* MoSi2-type AlAu2 (I4/mmm): PBEsol mean ρ0 × λ over crystal directions 11.16 10⁻¹⁶ Ω m², basal-plane ρλ 10.02 10⁻¹⁶ Ω m², out-of-plane (c-axis) ρλ product 14.46 10⁻¹⁶ Ω m², Poisson's ratio from the Hill-averaged bulk and shear moduli 0.408
* Ta2IrCu (I4/mmm): PBEsol mean ρ0 × λ over crystal directions 8.645 10⁻¹⁶ Ω m², basal-plane ρλ 8.456 10⁻¹⁶ Ω m², out-of-plane (c-axis) ρλ product 9.049 10⁻¹⁶ Ω m², Poisson's ratio from the Hill-averaged bulk and shear moduli 0.361
* D022 TaNi3 (I4/mmm): r2SCAN mean ρ0 × λ over crystal directions 13.41 10⁻¹⁶ Ω m², basal-plane ρλ 12.81 10⁻¹⁶ Ω m², out-of-plane (c-axis) ρλ product 14.79 10⁻¹⁶ Ω m², Poisson's ratio from the Hill-averaged bulk and shear moduli 0.315, polycrystalline P-wave velocity 5.552 km/s, transverse wave speed cT in a polycrystalline solid 2.888 km/s
* PdAgSn2 (P-3m1): PBEsol mean ρ0 × λ over crystal directions 10.78 10⁻¹⁶ Ω m², basal-plane ρλ 9.727 10⁻¹⁶ Ω m², out-of-plane (c-axis) ρλ product 13.74 10⁻¹⁶ Ω m², Poisson's ratio from the Hill-averaged bulk and shear moduli 0.383, polycrystalline P-wave velocity 3.732 km/s, transverse wave speed cT in a polycrystalline solid 1.628 km/s
* Ru2RhPt (P4mm): PBEsol mean ρ0 × λ over crystal directions 4.560 10⁻¹⁶ Ω m², basal-plane ρλ 3.937 10⁻¹⁶ Ω m², out-of-plane (c-axis) ρλ product 6.672 10⁻¹⁶ Ω m², Poisson's ratio from the Hill-averaged bulk and shear moduli 0.260, polycrystalline P-wave velocity 6.085 km/s, transverse wave speed cT in a polycrystalline solid 3.467 km/s
* WMoCGe (P3m1): PBEsol mean ρ0 × λ over crystal directions 15.05 10⁻¹⁶ Ω m², basal-plane ρλ 19.31 10⁻¹⁶ Ω m², out-of-plane (c-axis) ρλ product 10.44 10⁻¹⁶ Ω m², Poisson's ratio from the Hill-averaged bulk and shear moduli 0.253, polycrystalline P-wave velocity 6.437 km/s, transverse wave speed cT in a polycrystalline solid 3.701 km/s
* TiTaRu2 (P4/mmm): PBEsol mean ρ0 × λ over crystal directions 9.406 10⁻¹⁶ Ω m², basal-plane ρλ 10.59 10⁻¹⁶ Ω m², out-of-plane (c-axis) ρλ product 7.689 10⁻¹⁶ Ω m², Poisson's ratio from the Hill-averaged bulk and shear moduli 0.347, polycrystalline P-wave velocity 5.499 km/s, transverse wave speed cT in a polycrystalline solid 2.665 km/s